Calculated properties

gas-phase dissociative electron attachment e⁻ + AsCl2(NHMe) → AsCl2 + NHMe⁻ by r2SCAN-D4//ωB97X-D3(BJ) (remark: not checked against measurements) -> thermochemical threshold energy at 0 K 2.31 eV
hexagonal wurtzite GaN having Zn on 18.8% of its cation sites and compensating vacancies on 6.25% of its N sites, zero stress, single Ga₃₉Zn₉N₄₅ SQS, lowest-energy unconstrained switching path found, 48 f.u. reversed by DFT (PBEsol) (remark: not checked against measurements) -> switching barrier 90.5 meV per formula unit
aqueous-phase Si–O bond cleavage by H2O in a Si(OSiH₃)₂(CH₃)-OSiH₃ cluster model of low-k organosilicate glass, +3 explicit H2O, pure H2O, associative by LC-ωPBE-D3(BJ)/SMD//B3LYP-D4 (remark: this method missed its lab check) -> Gibbs energy of the reactant complex relative to the separated reactants (25 °C) 26.8 kJ/mol, Gibbs energy of the first transition state relative to the separated reactants (Si-O forms and 2 H transfers, 25 °C) 112.1 kJ/mol, Gibbs energy of the first intermediate relative to the separated reactants (adduct, 25 °C) 104.9 kJ/mol, Gibbs energy of the second intermediate relative to the separated reactants (adduct, 25 °C) 99.1 kJ/mol, Gibbs energy of the third transition state relative to the separated reactants (Si-O breaks and 3 H transfers, 25 °C) 108.1 kJ/mol, Gibbs energy of the product complex relative to the separated reactants (25 °C) 29.0 kJ/mol
gaseous [WCl5]2 by ωB97M-V//PBE0-D3(BJ) (remark: a ground state's spin is unsure) -> ground-state spin multiplicity 3